First-principles data

* amorphous InGaZnO4 cooled from the melt at 3 K/ps, Ga atom (neighbours O at 1.81, 1.83 and 1.89 Å; H at 1.67 Å; nearest metal Zn at 3.01 Å; 1.67 Å from the defect) at an O vacancy holding two H (charge +2; as one H on metal and a hydroxyl; the missing O was bonded to 2 In and 1 Ga; nearest metals Ga at 1.9 Å, In at 2.0 Å, In at 2.3 Å, Ga at 3.3 Å and Zn at 3.6 Å): r²SCAN (remark: such values missed their lab check; a learned potential made the glass) gallium-71 quadrupolar coupling C_Q -14.1 MHz, electric field gradient asymmetry parameter 0.67